Computed values

Within GGA-PBEsol, Pb₂Si₄CGe₅ [P3m1] is found to have a formation enthalpy of 0.41 eV/atom. LaLuO₃ [P3m1] (uniaxial strain ε = +0.8% along [0001]) was studied in SevenNet-l3i5+D3(BJ) (machine-learned potential), where its volume equals 14.4 Å3/atom. CrO3 [Ama2] (+0.8% biaxial strain in the (010) plane) was studied in DFT-LDA (remark: doubtful), where its conduction-band effective mass equals 6.48 m₀. A sheet of In2ClBr was studied in GLLB-SC, where its m_h* (harmonic average over directions) equals 0.699 m₀. TaW2Mo2C5 [P3m1] (at 1.5 GPa) was studied in GGA-PBE, where its calculated band gap equals 0.00 eV. Within GGA-PBEsol, PtNi₃GeSi₃ [Pm] (uniaxial strain ε = +3% along [100]) is found to have an average DOS within approximately ±0.2 eV of the Fermi level of 0.292 states/eV per atom and an axial stress under uniaxial loading (tensile positive) of 5.187 GPa. Ca₆MgTl [R-3m] (+3% (0001) biaxial strain) was studied in r²SCAN, where its relative change in the (0001) interplanar spacing equals -0.542 %. Within GGA-PBEsol, Ba₂BiTaO₆ [P4/mmm] is found to have an average DOS within approximately ±0.2 eV of the Fermi level of 0.085 states/eV per atom. ZrVN2 [P-6m2] was studied in GGA-PBE (remark: without LO-TO splitting), where its highest optical phonon frequency at Γ equals 628 1/cm. Within GW (G0W0 from PBE), InOBr [Pmmn] (uniaxial strain ε = +1.5% along [010]) is found to have a calculated direct band gap of 3.644 eV. Within DFT-LDA, BiPFe2O6 [R3m] (spins alternating (10-11) planes) (remark: doubtful: it includes the strain energy of another functional's geometry) is found to have a total energy with respect to the ferromagnetically initialised solution of -17.06 meV per Fe atom. Within DFT-LDA, a 2D slab of VSSe is found to have a net magnetic moment μ of 0.14 μ_B/atom. BaTaO₃ [Pm-3m] was studied in rev-vdW-DF2, where its average DOS within approximately ±0.2 eV of the Fermi level equals 0.234 states/eV per atom. Within revPBE, O3-NaCoO₂ [R-3m] (P = 5 GPa) is found to have a m_h* (harmonic average over directions) of 3.755 m₀. V₃Co₄NiSi₄ [Pm] (-1.6% (001) biaxial strain) was studied in GGA-PBE, where its unit-cell parameter a equals 5.769 Å, its unit-cell edge length b equals 3.510 Å, its c lattice constant equals 6.942 Å, its mass per unit volume equals 6.610 g/cm^3, its average nearest-neighbor distance equals 2.311 Å and its smallest first-neighbour distance of vanadium equals 2.484 Å. SnPt₂Te₆ [P-3m1] was studied in rev-vdW-DF2, where its volume equals 26.9 Å3/atom.